First-principles data

CuPtSe4 in C2/m was studied in r2SCAN+rVV10, where its NN Cu–Se separation equals 2.40 Å and its NN Pt–Se separation equals 2.50 Å. LiCoGa5 in P4/mmm was studied in DFT (r2SCAN), where its NN Co–Ga separation equals 2.43 Å, its Ga–Ga nearest-neighbor distance equals 2.61 Å and its NN Li–Ga separation equals 2.76 Å. intermetallic YNi4Cu in Cmmm, no. 65 was studied in DFT (r2SCAN), where its Ni–Ni nearest-neighbor distance equals 2.40 Å, its NN Ni–Cu separation equals 2.44 Å and its NN Y–Ni separation equals 2.77 Å. Within DFT (r2SCAN), Y2OSeF2 in P63/m, no. 176 is found to have a NN Y–O separation of 2.25 Å, a NN Y–F separation of 2.35 Å and a NN Y–Se separation of 3.02 Å. CuMn(SeO4)2 in C2/m, no. 12 was studied in r2SCAN+U, where its NN Se–O separation equals 1.61 Å, its NN Cu–O separation equals 1.89 Å and its NN Mn–O separation equals 2.18 Å. intermetallic Ba3Ag2Bi4 in C2/m, no. 12 was studied in r2SCAN+rVV10, where its NN Ag–Bi separation equals 2.89 Å, its NN Ba–Ag separation equals 3.51 Å and its NN Ba–Bi separation equals 3.60 Å. Within DFT (r2SCAN), intermetallic Y2RhIrZn in Imm2, no. 44 is found to have a NN Rh–Zn separation of 2.57 Å, a NN Ir–Zn separation of 2.58 Å and a NN Y–Rh separation of 2.89 Å. Within DFT (r2SCAN), intermetallic RuAuZn2 in P4/mmm, no. 123 is found to have a NN Au–Zn separation of 2.66 Å and a NN Ru–Zn separation of 2.66 Å. C2H3N3S in P21/c, no. 14 was studied in r2SCAN+rVV10, where its NN H–N separation equals 1.02 Å, its NN C–H separation equals 1.08 Å, its NN C–N separation equals 1.29 Å and its NN C–S separation equals 1.73 Å. Within r2SCAN+U, AgMn3(CO3)4 in R32, no. 155 is found to have a NN C–O separation of 1.28 Å, a NN Mn–O separation of 2.07 Å and a NN Ag–O separation of 2.48 Å. Within r2SCAN+rVV10, Li2UGeTe4 in P2/m, no. 10 is found to have a NN Ge–Te separation of 2.99 Å, a NN Li–Te separation of 3.00 Å and a NN U–Te separation of 3.01 Å. Within r2SCAN+U+rVV10, SrFe2Cl8 in C2/c is found to have a NN Fe–Cl separation of 2.15 Å and a NN Sr–Cl separation of 2.90 Å. Within r2SCAN+U+rVV10, CuRe2(NH3)4O8 in P-1, no. 2 is found to have a NN N–H separation of 1.02 Å, a NN Re–O separation of 1.72 Å and a NN Cu–N separation of 2.03 Å. Within DFT (r2SCAN), Pb2GaAlS5 (lead gallium aluminum sulfide) in Cmc21, no. 36 is found to have a NN Ga–S separation of 2.21 Å, a NN Al–S separation of 2.39 Å and a NN Pb–S separation of 2.76 Å. Ag3MoI2Cl6 in C2/m, no. 12 was studied in r2SCAN+U+rVV10, where its NN Mo–Cl separation equals 2.38 Å and its NN Ag–I separation equals 2.76 Å. Ag2SnTe2 (silver tin telluride) in Pm, no. 6 was studied in r2SCAN+rVV10, where its NN Ag–Te separation equals 2.80 Å and its NN Sn–Te separation equals 2.97 Å.